Calculated properties

We ran AM05 on SnSi2 (I4/mmm) (ε_biax = -2.25% in the (110) plane) and found that its DOS within ~0.2 eV of EF is 0.452 states/eV per atom and its average band velocity magnitude at EF is 12.99 10⁵ m/s.

When AlCoAg (I4mm) ((001)-plane biaxial strain: +4.5%, cell clamped out of plane) is calculated with DFT (PBEsol), the DOS within ~0.2 eV of EF is 0.532 states/eV per atom, the E_strained − E_unstrained is 49.31 meV/atom and the mean in-plane stress σ∥ (positive = tensile) is 11.64 GPa.

We ran DFT (PBE) on AlB2-type TiB2 (P6/mmm) and found that its DOS within ~0.2 eV of EF is 0.132 states/eV per atom, its free-carrier plasma energy in the c direction is 3.364 eV, its direction-averaged ρλ is 23.31 10⁻¹⁶ Ω m², its in-plane ρλ product is 21.28 10⁻¹⁶ Ω m² and its ρ × λ parallel to the c axis is 28.81 10⁻¹⁶ Ω m².

When Al4CuIrRu2 (Pmmm) ((100)-plane biaxial strain: +2.25%, cell clamped out of plane) is calculated with DFT (PBE), the DOS within ~0.2 eV of EF is 0.291 states/eV per atom and the mean in-plane stress σ∥ (positive = tensile) is 8.533 GPa.